First-principles data

weberite Sr2Sb2O7 | DFT (r2SCAN) | elastic stiffness constant C44 95.7 GPa | elastic stiffness constant C55 73.3 GPa | elastic stiffness constant C66 108 GPa